First-principles data

With HSE06 hybrid DFT, we obtain for Ag in an interstitial position in monoclinic HfO$_{2}$ in P2$_{1}$/c (ground-state structure at each charge state q) (remark: the supercell may bias an open shell's anisotropy; not checked against measurements) a change in formation energy at a hydrostatic volume change of -1.5% (charge +2, Fermi level at the valence band top) of 216 meV, a change in formation energy at a hydrostatic volume change of +1.5% (charge +2, Fermi level at the valence band top) of -242 meV, a change in formation energy at -2% biaxial strain in the (001) plane (charge +2, Fermi level at the valence band top) of 318 meV, a change in formation energy at +2% biaxial strain in the (001) plane (charge +2, Fermi level at the valence band top) of -370 meV, a change in formation energy at -1% strain under uniaxial stress along [100] (charge +2, Fermi level at the valence band top) of 41 meV and a change in formation energy at +1% strain under uniaxial stress along [100] (charge +2, Fermi level at the valence band top) of -46 meV.
Calculations on the gas-phase dissociative electron attachment e⁻ + Hf(MeCp)2(OMe) → Hf(MeCp)2⁻ + OCH3 with PBE0-D3(BJ)//ωB97X-D3(BJ) (remark: not checked against measurements) yield a thermochemical threshold energy at 0 K of 4.58 eV.